crystal & system & method & remark & result \\
\hline
the gas-phase dissociation iPr-fmd → (CH3)2CHNCHN + iPr & parent molecule: the neutral radical of the N,N'-diisopropylformamidinato ligand & B2GP-PLYP-D3(BJ)//ωB97X-D3(BJ) & not checked against measurements & BDE at 0 K 3.20 eV \\
Si dangling bond back-bonded to two Si and one O near the interface of the ZrO$_2$/SiO$_2$/Si(001) stack & 0.6 Å below the upper SiO$_2$/Si(001) interface (interface 1), in the Si & TASK & one site in one model; the same calculation in HSE06 failed its lab check & effective Hubbard correlation energy U of the defect at charge 0 1.09 eV \\